| crystal | symmetry | system | method | remark | ionisation energy [eV] |
|---|---|---|---|---|---|
| CsSnFBr2 | P21/m | (010) facet, 8.7 Å thick | HISS+SOC | doubtful: the cells may differ in a second way, such as a distortion that only some of them made, so their differences needn't come from the stated change | 6.42 |
| SrPtPoO6 | P312 | (11-20) surface, 10.8 Å film | r²SCAN+D3(BJ) | - | 6.05 |
| hexagonal YH3O3 | - | (10-10) facet, 10.8 Å thick | TASK | - | 5.92 |
| barium tin telluride Ba2SnTe3 | C2/c | (001) facet, 18.1 Å thick | WC | - | 3.75 |
| RbCl2F | P4/mmm | (110) facet, 11.2 Å thick | WC | - | 5.83 |
| Ga4BP4Sb | - | slab cut parallel to the (11-20) plane, ~8 Å thick, indexed on the ordered crystal's axes, outermost P replaced by As | DFT-PBEsol | - | 4.75 |
| hafnium molybdate | - | neutral V_Mo in a sheet, supercell of 33 atoms | DFT (r2SCAN) | doubtful | 8.18 |
| InGa4As2Sb3 | I-4m2 | (100) facet, 4.3 Å thick | r²SCAN+rVV10 | - | 4.78 |
| scandium(III) telluride | R-3 | (11-20) facet, 14.1 Å thick | HSEsol | - | 5.96 |
| RbHgSbSe3 | P21/c | (001) facet, 12.6 Å thick | hybrid DFT (HSE06) | - | 4.68 |
| indium chromium sulfide InCrS3 | - | Cl_S (next to 1 Cr and 2 In) in a sheet, on 1 of 12 sublattice sites | HSEsol | - | 6.13 |
| K5HBr4 | I4/mmm | (110) surface, 13.0 Å film | DFT-PBEsol | - | 4.43 |
| MnS6F2 | C2/m | isolated sheet, 1 ML | HSE12s | not the ground state | 6.55 |
| potassium sodium iodide K3Na2I5 | Immm | (010) facet, 10.3 Å thick | DFT (LDA) | - | 5.92 |
| MnPdO4 | - | sheet | DFT-PBEsol | - | 7.55 |
| lithium monoarsenide | P21/c | (001) facet, 9.4 Å thick | EV93 | - | 3.66 |
| mercury zinc sulfide HgZn2S3 | P3m1 | (11-20) facet, 7.8 Å thick | DFT-PBEsol | - | 5.91 |
| Al4CO4 | Cmc21 | (110) surface, 9.6 Å film | WC | - | 4.16 |
| ZnHfN2 | R-3m | (11-20) surface, 9.9 Å film | DFT-PBEsol | - | 4.33 |
| Th2S2SeH2 | - | As substituting for Se in a sheet, 1 in 4 | DFT (r2SCAN) | - | 7.12 |
| WMo2S5Te | - | neutral S vacancy (site 2 of 5) in a sheet, 27-atom cell | hybrid DFT (HSE06) | doubtful | 5.27 |
| potassium borohydride | P42/nmc | (100) facet, 11.6 Å thick | DFT (LDA) | - | 6.58 |
| magnesium cadmium zinc oxide MgCdZn4O6 | - | slab cut parallel to the (100) plane, film thickness ca. 13 Å, Miller indices {001} in the underlying tetragonal lattice, Sn substitution at the outermost Zn positions | hybrid DFT (HSE06) | - | 5.53 |
| lithium zinc germanate | Pmn21 | (010) facet, 11.0 Å thick | HISS | - | 8.00 |
| In2Ga2PSb3 | P3m1 | (11-20) facet, 4.3 Å thick | DFT (r2SCAN) | - | 5.42 |
| KNaGdTaO5 | P4/nmm | (100) facet, 8.5 Å thick | HISS | - | 5.60 |
| cadmium mercury zinc telluride CdHgZn3Te5 | R3m | (11-20) facet, 8.8 Å thick | DFT (r2SCAN) | - | 5.43 |
| strontium yttrium gold selenide SrYAuSe3 | - | slab cut parallel to the (010) plane, ~8 Å thick, indexed on the ordered crystal's axes, outermost Se replaced by Te | DFT (r2SCAN) | - | 5.30 |
| Ca2VO4 | Pbam | (010) surface, 9.2 Å film | hybrid DFT (HSE06) | - | 4.41 |
| Ga3NP2 | Imm2 | (010) facet, 10.9 Å thick | hybrid DFT (HSE06) | - | 5.68 |
| KTcO3 | P21/m | (001) surface, 13.0 Å film | DFT (r2SCAN) | - | 3.76 |
| lanthanum copper oxide LaCuO3 | Pbcm | (010) facet, 19.0 Å thick | r²SCAN+D3(BJ) | - | 4.85 |